First-principles data

[r²SCAN] orthorhombic CaAgAu3 (Cmcm, no. 63): ħω_p = 4.60 eV, root-mean-square Fermi velocity = 7.89 ×10⁵ m/s, ρλ = 19.6 ×10⁻¹⁶ Ω m², lowest plasma frequency ω_p = 4.39 eV, maximum plasma energy ħω_p = 4.93 eV, resistivity scaling figure of merit ρλ for the best axis = 16.8 ×10⁻¹⁶ Ω m²
[r²SCAN] Pd3Pt2Al (Cmmm): ħω_p = 5.08 eV, root-mean-square Fermi velocity = 4.57 ×10⁵ m/s, ρλ = 9.95 ×10⁻¹⁶ Ω m², lowest plasma frequency ω_p = 4.53 eV, maximum plasma energy ħω_p = 5.87 eV, resistivity scaling figure of merit ρλ for the best axis = 7.22 ×10⁻¹⁶ Ω m²
[r²SCAN] tetragonal LaPd2Si2 (P4/nmm, no. 129): ħω_p = 4.53 eV, root-mean-square Fermi velocity = 5.21 ×10⁵ m/s, ρλ = 13.3 ×10⁻¹⁶ Ω m², lowest plasma frequency ω_p = 2.85 eV, maximum plasma energy ħω_p = 5.17 eV, resistivity scaling figure of merit ρλ for the best axis = 10.5 ×10⁻¹⁶ Ω m²
[r²SCAN] tetragonal Zn12Bi (I4/mmm, no. 139): ħω_p = 6.81 eV, root-mean-square Fermi velocity = 9.56 ×10⁵ m/s, ρλ = 10.9 ×10⁻¹⁶ Ω m², lowest plasma frequency ω_p = 6.68 eV, maximum plasma energy ħω_p = 7.06 eV, resistivity scaling figure of merit ρλ for the best axis = 10.8 ×10⁻¹⁶ Ω m²
[r²SCAN] monoclinic Zr2TiNi2Pd2As4 (Pm, no. 6): ħω_p = 1.07 eV, root-mean-square Fermi velocity = 1.92 ×10⁵ m/s, ρλ = 89.7 ×10⁻¹⁶ Ω m², lowest plasma frequency ω_p = 0.81 eV, maximum plasma energy ħω_p = 1.20 eV, resistivity scaling figure of merit ρλ for the best axis = 66.3 ×10⁻¹⁶ Ω m²
[r²SCAN] trigonal Hf4GeAs3 (P-3m1, no. 164): ħω_p = 3.45 eV, root-mean-square Fermi velocity = 5.33 ×10⁵ m/s, ρλ = 22.8 ×10⁻¹⁶ Ω m², lowest plasma frequency ω_p = 2.58 eV, maximum plasma energy ħω_p = 3.81 eV, resistivity scaling figure of merit ρλ for the best axis = 18.7 ×10⁻¹⁶ Ω m²
[r²SCAN] tetragonal BaAu4Ga4 (P42/nmc, no. 137): ħω_p = 4.70 eV, root-mean-square Fermi velocity = 6.70 ×10⁵ m/s, ρλ = 16.3 ×10⁻¹⁶ Ω m², lowest plasma frequency ω_p = 4.00 eV, maximum plasma energy ħω_p = 5.02 eV, resistivity scaling figure of merit ρλ for the best axis = 14.3 ×10⁻¹⁶ Ω m²
[r²SCAN] Ni3In (I4/mmm): ħω_p = 3.35 eV, root-mean-square Fermi velocity = 2.47 ×10⁵ m/s, ρλ = 14.3 ×10⁻¹⁶ Ω m², lowest plasma frequency ω_p = 3.07 eV, maximum plasma energy ħω_p = 3.85 eV, resistivity scaling figure of merit ρλ for the best axis = 10.5 ×10⁻¹⁶ Ω m²
[r²SCAN] monoclinic LaIrC2 (Cc, no. 9): ħω_p = 1.20 eV, root-mean-square Fermi velocity = 2.32 ×10⁵ m/s, ρλ = 83.2 ×10⁻¹⁶ Ω m², lowest plasma frequency ω_p = 0.65 eV, maximum plasma energy ħω_p = 1.44 eV, resistivity scaling figure of merit ρλ for the best axis = 58.9 ×10⁻¹⁶ Ω m²
[r²SCAN] orthorhombic La3Zn3Ge2 (Cmcm, no. 63): ħω_p = 1.98 eV, root-mean-square Fermi velocity = 2.50 ×10⁵ m/s, ρλ = 34.1 ×10⁻¹⁶ Ω m², lowest plasma frequency ω_p = 1.53 eV, maximum plasma energy ħω_p = 2.62 eV, resistivity scaling figure of merit ρλ for the best axis = 20.9 ×10⁻¹⁶ Ω m²
[r²SCAN] triclinic EuCdP2O7 (P-1, no. 2): ħω_p = 0.72 eV, root-mean-square Fermi velocity = 1.22 ×10⁵ m/s, ρλ = 278 ×10⁻¹⁶ Ω m², lowest plasma frequency ω_p = 0.65 eV, maximum plasma energy ħω_p = 0.76 eV, resistivity scaling figure of merit ρλ for the best axis = 250 ×10⁻¹⁶ Ω m²
[r²SCAN] hexagonal HoCuPb (P63mc, no. 186): ħω_p = 2.08 eV, root-mean-square Fermi velocity = 5.54 ×10⁵ m/s, ρλ = 70.3 ×10⁻¹⁶ Ω m², lowest plasma frequency ω_p = 1.40 eV, maximum plasma energy ħω_p = 2.34 eV, resistivity scaling figure of merit ρλ for the best axis = 57.4 ×10⁻¹⁶ Ω m²
[r²SCAN] tetragonal NbMn2Ni9 (P4/mmm, no. 123): ħω_p = 3.22 eV, root-mean-square Fermi velocity = 3.03 ×10⁵ m/s, ρλ = 17.3 ×10⁻¹⁶ Ω m², lowest plasma frequency ω_p = 2.17 eV, maximum plasma energy ħω_p = 3.64 eV, resistivity scaling figure of merit ρλ for the best axis = 14.2 ×10⁻¹⁶ Ω m²
[r²SCAN] trigonal Mn2Ga2Si (P-3m1, no. 164): ħω_p = 4.44 eV, root-mean-square Fermi velocity = 5.15 ×10⁵ m/s, ρλ = 13.9 ×10⁻¹⁶ Ω m², lowest plasma frequency ω_p = 3.52 eV, maximum plasma energy ħω_p = 4.83 eV, resistivity scaling figure of merit ρλ for the best axis = 11.8 ×10⁻¹⁶ Ω m²
[r²SCAN] orthorhombic Sc5Bi2 (Cmcm, no. 63): ħω_p = 2.23 eV, root-mean-square Fermi velocity = 2.33 ×10⁵ m/s, ρλ = 25.1 ×10⁻¹⁶ Ω m², lowest plasma frequency ω_p = 0.79 eV, maximum plasma energy ħω_p = 2.71 eV, resistivity scaling figure of merit ρλ for the best axis = 17.1 ×10⁻¹⁶ Ω m²
[r2SCAN+rVV10] monoclinic Ba3Ni2Sb4 (C2/m, no. 12): ħω_p = 2.73 eV, root-mean-square Fermi velocity = 4.28 ×10⁵ m/s, ρλ = 29.5 ×10⁻¹⁶ Ω m², lowest plasma frequency ω_p = 1.10 eV, maximum plasma energy ħω_p = 3.86 eV, resistivity scaling figure of merit ρλ for the best axis = 14.8 ×10⁻¹⁶ Ω m²
[r²SCAN] hexagonal ScMnP (P-62m, no. 189): ħω_p = 1.96 eV, root-mean-square Fermi velocity = 2.65 ×10⁵ m/s, ρλ = 39.3 ×10⁻¹⁶ Ω m², lowest plasma frequency ω_p = 1.41 eV, maximum plasma energy ħω_p = 2.75 eV, resistivity scaling figure of merit ρλ for the best axis = 21.0 ×10⁻¹⁶ Ω m²
[r²SCAN] monoclinic Tl5Cu14Se10 (C2/m, no. 12): ħω_p = 1.16 eV, root-mean-square Fermi velocity = 1.88 ×10⁵ m/s, ρλ = 74.3 ×10⁻¹⁶ Ω m², lowest plasma frequency ω_p = 0.54 eV, maximum plasma energy ħω_p = 1.73 eV, resistivity scaling figure of merit ρλ for the best axis = 36.5 ×10⁻¹⁶ Ω m²
[r2SCAN+rVV10] monoclinic IrBi4Br2 (C2/m, no. 12): ħω_p = 0.35 eV, root-mean-square Fermi velocity = 1.73 ×10⁵ m/s, ρλ = 744 ×10⁻¹⁶ Ω m², lowest plasma frequency ω_p = 0.26 eV, maximum plasma energy ħω_p = 0.45 eV, resistivity scaling figure of merit ρλ for the best axis = 499 ×10⁻¹⁶ Ω m²
[r²SCAN] ZrBe (Cmcm): ħω_p = 3.74 eV, root-mean-square Fermi velocity = 3.49 ×10⁵ m/s, ρλ = 12.8 ×10⁻¹⁶ Ω m², lowest plasma frequency ω_p = 2.81 eV, maximum plasma energy ħω_p = 4.46 eV, resistivity scaling figure of merit ρλ for the best axis = 9.39 ×10⁻¹⁶ Ω m²
[r²SCAN] cubic Zr (Fm-3m, no. 225): ħω_p = 6.59 eV, root-mean-square Fermi velocity = 5.22 ×10⁵ m/s, ρλ = 6.16 ×10⁻¹⁶ Ω m²
[r²SCAN] tetragonal TiPdPtGa (I-4m2, no. 119): ħω_p = 2.12 eV, root-mean-square Fermi velocity = 2.99 ×10⁵ m/s, ρλ = 34.8 ×10⁻¹⁶ Ω m², lowest plasma frequency ω_p = 1.81 eV, maximum plasma energy ħω_p = 2.26 eV, resistivity scaling figure of merit ρλ for the best axis = 31.4 ×10⁻¹⁶ Ω m²
[r²SCAN] Zr3NbZn2 (Cmmm): ħω_p = 2.51 eV, root-mean-square Fermi velocity = 2.17 ×10⁵ m/s, ρλ = 18.1 ×10⁻¹⁶ Ω m², lowest plasma frequency ω_p = 2.44 eV, maximum plasma energy ħω_p = 2.61 eV, resistivity scaling figure of merit ρλ for the best axis = 17.0 ×10⁻¹⁶ Ω m²
[r²SCAN] MgVCoRu (F-43m): ħω_p = 1.93 eV, root-mean-square Fermi velocity = 3.24 ×10⁵ m/s, ρλ = 44.1 ×10⁻¹⁶ Ω m²